Calculated properties

formula  system  theory  remark  result
gas-phase ligand exchange MoOF4 + Al(N(CH3)2)3 → MoO(N(CH3)2)F3 + Al(N(CH3)2)2F  -  PW6B95-D3(BJ)//ωB97X-D3(BJ)  not checked against measurements  enthalpy of reaction at 298 K -103.9 kJ mol⁻¹
gas-phase reaction Rh(EtCp)(CO)2 + OH ⟶ Rh(cyclo[C(CH$_{2}$CH$_{2}$)CHCHCHCH])(CO)$_{2}$ + H$_{2}$O, an abstraction  -  PW6B95-D3(BJ)//ωB97X-D3(BJ)  the same calculation in ωB97M-V missed its lab check on transition metals' reaction enthalpies  enthalpy of reaction at 298 K -65.8 kJ mol⁻¹
gas-phase protolysis SiH$_{2}$(N(CH$_{3}$)$_{2}$)(NH$_{2}$) + NH$_{3}$ → SiH(N(CH$_{3}$)$_{2}$)(NH$_{2}$)$_{2}$ + H$_{2}$  -  ωB97M-V//ωB97X-D3(BJ)  -  enthalpy of reaction at 298 K -61.9 kJ mol⁻¹; Gibbs free energy of reaction at 100 °C and 1 bar -48.5 kJ mol⁻¹; Gibbs free energy of reaction at 200 °C and 1 bar -45.3 kJ mol⁻¹; Gibbs free energy of reaction at 300 °C and 1 bar -42.5 kJ mol⁻¹; Gibbs free energy of reaction at 400 °C and 1 bar -40.1 kJ mol⁻¹
reaction of SiCl$_{3}$CH$_{3}$ with HCl to form SiCl$_{4}$ and CH$_{4}$ in the gas phase  -  PBE0-D3(BJ)//ωB97X-D3(BJ)  -  enthalpy of reaction at 298 K -68.4 kJ mol⁻¹
reaction of SiH$_{2}$Cl$_{2}$ with CH$_{3}$C(O)OH to form SiHCl$_{2}$OC(CH$_{3}$)(O) and H$_{2}$ in the gas phase  -  PBE0-D3(BJ)//ωB97X-D3(BJ)  -  enthalpy of reaction at 298 K -75.2 kJ mol⁻¹
W(CO)$_{5}$ + GeH$_{4}$ → WH(GeH$_{3}$)(CO)$_{5}$ (gas phase, oxidative addition)  -  PBE0-D3(BJ)//ωB97X-D3(BJ)  the same calculation in ωB97M-V missed its lab check on transition metals' reaction enthalpies; a species has a lower, rearranged form  enthalpy of reaction at 298 K -64.2 kJ mol⁻¹
Rh(Me-amd)(CO)$_{2}$(g) + CH$_{3}$SH(g) → Rh(CH$_{3}$S)(CO)$_{2}$(g) + HMe-amd(g)  HMe-amd: N,N'-dimethylacetamidine, Me-amd: N,N'-dimethylacetamidinate  ωB97M-V//ωB97X-D3(BJ)  this method missed its lab check on transition metals' reaction enthalpies  enthalpy of reaction at 298 K 48.8 kJ mol⁻¹; Gibbs free energy of reaction at 100 °C and 1 bar 43.2 kJ mol⁻¹; Gibbs free energy of reaction at 200 °C and 1 bar 40.9 kJ mol⁻¹; Gibbs free energy of reaction at 300 °C and 1 bar 38.5 kJ mol⁻¹; Gibbs free energy of reaction at 400 °C and 1 bar 36.0 kJ mol⁻¹
reaction of TaF$_{5}$ with CH$_{3}$CH$_{2}$OH to form Ta(CH$_{3}$CH$_{2}$O)F$_{4}$ and HF in the gas phase  -  ωB97M-V//ωB97X-D3(BJ)  this method missed its lab check on transition metals' reaction enthalpies  enthalpy of reaction at 298 K 5.2 kJ mol⁻¹; Gibbs free energy of reaction at 100 °C and 1 bar 7.9 kJ mol⁻¹; Gibbs free energy of reaction at 200 °C and 1 bar 9.6 kJ mol⁻¹; Gibbs free energy of reaction at 300 °C and 1 bar 11.3 kJ mol⁻¹; Gibbs free energy of reaction at 400 °C and 1 bar 13.0 kJ mol⁻¹
the gas-phase reaction Hf(CH3)2Cp2 + Si(OH)(OSiH3)3 → Hf(CH3)2Cp(OH) + Si(OSiH3)3(cyclo[CHCHCHCHCH])  second reactant: a molecular model of a lone silanol; surface modeled: silica  ωB97M-V//ωB97X-D3(BJ)  not checked against measurements  enthalpy of reaction at 298 K 102.6 kJ mol⁻¹; Gibbs free energy of reaction at 100 °C and 1 bar 95.5 kJ mol⁻¹; Gibbs free energy of reaction at 200 °C and 1 bar 93.2 kJ mol⁻¹; Gibbs free energy of reaction at 300 °C and 1 bar 90.7 kJ mol⁻¹; Gibbs free energy of reaction at 400 °C and 1 bar 88.1 kJ mol⁻¹
gas-phase ligand-exchange reaction TiBr$_{4}$ + Ga(CH$_{3}$)$_{3}$ → Ti(CH$_{3}$)Br$_{3}$ + Ga(CH$_{3}$)$_{2}$Br  -  ωB97M-V//ωB97X-D3(BJ)  not checked against measurements  enthalpy of reaction at 298 K -11.4 kJ mol⁻¹; Gibbs free energy of reaction at 100 °C and 1 bar -19.0 kJ mol⁻¹; Gibbs free energy of reaction at 200 °C and 1 bar -21.8 kJ mol⁻¹; Gibbs free energy of reaction at 300 °C and 1 bar -24.9 kJ mol⁻¹; Gibbs free energy of reaction at 400 °C and 1 bar -28.1 kJ mol⁻¹
reaction of GeCl$_{2}$F$_{2}$ with HF to form GeClF$_{3}$ and HCl in the gas phase  -  r²SCAN-D4//ωB97X-D3(BJ)  -  enthalpy of reaction at 298 K 2.3 kJ mol⁻¹
gas-phase acac/silyl exchange Rh(acac)(cod) + SiH$_{2}$Cl$_{2}$ → Rh(SiHCl$_{2}$)(cod) + Hacac  Hacac: acetylacetone (enol), acac: acetylacetonate, cod: 1,5-cyclooctadiene  ωB97M-V//ωB97X-D3(BJ)  not checked against measurements; an atom bridges the metal and another atom in the product  enthalpy of reaction at 298 K 91.3 kJ mol⁻¹; Gibbs free energy of reaction at 100 °C and 1 bar 78.6 kJ mol⁻¹; Gibbs free energy of reaction at 200 °C and 1 bar 75.4 kJ mol⁻¹; Gibbs free energy of reaction at 300 °C and 1 bar 72.2 kJ mol⁻¹; Gibbs free energy of reaction at 400 °C and 1 bar 69.1 kJ mol⁻¹
gas-phase addition Mo((CH3)3CN)2Cl2 + HCl → Mo((CH3)3CNH)((CH3)3CN)Cl3  -  PW6B95-D3(BJ)//ωB97X-D3(BJ)  not checked against measurements  enthalpy of reaction at 298 K -69.9 kJ mol⁻¹
gas-phase abstraction pathway from GeCl$_{2}$ + GeH$_{3}$ to GeCl + GeH$_{3}$Cl  -  PBE0-D3(BJ)//ωB97X-D3(BJ)  -  enthalpy of reaction at 298 K 0.6 kJ mol⁻¹
gas-phase ligand-exchange reaction Ta(CH$_{3}$O)$_{5}$ + Al(CH$_{3}$)$_{3}$ → Ta(CH$_{3}$O)$_{4}$(CH$_{3}$) + Al(CH$_{3}$O)(CH$_{3}$)$_{2}$  -  r²SCAN-D4//ωB97X-D3(BJ)  not checked against measurements  enthalpy of reaction at 298 K 0.5 kJ mol⁻¹
reaction of MoO$_{2}$Br$_{2}$ with CH$_{3}$CH$_{2}$OH to form MoO$_{2}$(CH$_{3}$CH$_{2}$O)Br and HBr in the gas phase  -  PW6B95-D3(BJ)//ωB97X-D3(BJ)  the same calculation in ωB97M-V missed its lab check on transition metals' reaction enthalpies  enthalpy of reaction at 298 K 7.6 kJ mol⁻¹